DFT results

Task: estimate the r2SCAN result for Nb2Ga3Al3 (P-4m2).
Answer: reflectance at 450 nm 53 %, reflectance at 550 nm 51 %, reflectance at 633 nm 52 % and reflectance at 650 nm 52 %

Task: estimate the r2SCAN result for Hf₂ZrZn (P4mm).
Answer: reflectance at 450 nm 43 %, reflectance at 550 nm 60 %, reflectance at 633 nm 60 % and reflectance at 650 nm 60 %

Q: What does r2SCAN give for YZr4Ru5 (P4/mmm)?
A: The reflectance at 450 nm is 46 %, the reflectance at 550 nm is 47 %, the reflectance at 633 nm is 54 % and the reflectance at 650 nm is 55 %.

Q: What does r2SCAN give for CaPd4Sn6 (I-42m)?
A: The reflectance at 450 nm is 57 %, the reflectance at 550 nm is 57 %, the reflectance at 633 nm is 59 % and the reflectance at 650 nm is 59 %.

Task: estimate the r2SCAN result for TbCuPb (P6₃mc).
Answer: reflectance at 450 nm 49 %, reflectance at 550 nm 56 %, reflectance at 633 nm 59 % and reflectance at 650 nm 59 %

Task: estimate the r²SCAN+rVV10 result for HfSnSe₄ (C2/m).
Answer: reflectance at 450 nm 26 %, reflectance at 550 nm 31 %, reflectance at 633 nm 35 % and reflectance at 650 nm 35 %

Task: estimate the r2SCAN result for PdPt₆Ag (Amm2).
Answer: reflectance at 450 nm 64 %, reflectance at 550 nm 68 %, reflectance at 633 nm 73 % and reflectance at 650 nm 74 %

Task: estimate the r2SCAN result for YRu2 (P63/mmc).
Answer: reflectance at 450 nm 61 %, reflectance at 550 nm 65 %, reflectance at 633 nm 66 % and reflectance at 650 nm 67 %

Task: estimate the r2SCAN result for Ba₄YSn₃O₁₂ (Im3̄m).
Answer: reflectance at 450 nm 11 %, reflectance at 550 nm 9 %, reflectance at 633 nm 8 % and reflectance at 650 nm 8 %

Task: estimate the r2SCAN result for Ti₂IrN (R3̄m).
Answer: reflectance at 450 nm 56 %, reflectance at 550 nm 57 %, reflectance at 633 nm 61 % and reflectance at 650 nm 62 %

Q: What does r2SCAN give for Zr₂TaFe (P4mm)?
A: The reflectance at 450 nm is 55 %, the reflectance at 550 nm is 59 %, the reflectance at 633 nm is 62 % and the reflectance at 650 nm is 62 %.

Task: estimate the r2SCAN result for La₂AuZn₃Ge₄ (P4̄m2).
Answer: reflectance at 450 nm 59 %, reflectance at 550 nm 57 %, reflectance at 633 nm 59 % and reflectance at 650 nm 59 %

Q: What does r2SCAN give for Sr₂Ag₅In₄ (Fmmm)?
A: The reflectance at 450 nm is 60 %, the reflectance at 550 nm is 61 %, the reflectance at 633 nm is 63 % and the reflectance at 650 nm is 64 %.

Task: estimate the r2SCAN result for Ca₂Rh₂Al (Immm).
Answer: reflectance at 450 nm 44 %, reflectance at 550 nm 49 %, reflectance at 633 nm 48 % and reflectance at 650 nm 48 %

Q: What does r²SCAN+rVV10 give for Ba2CaPd3Sb4 (P-4m2)?
A: The reflectance at 450 nm is 34 %, the reflectance at 550 nm is 32 %, the reflectance at 633 nm is 35 % and the reflectance at 650 nm is 37 %.

Q: What does r2SCAN give for IrCu₂Zn₆ (P3̄m1)?
A: The reflectance at 450 nm is 62 %, the reflectance at 550 nm is 64 %, the reflectance at 633 nm is 68 % and the reflectance at 650 nm is 69 %.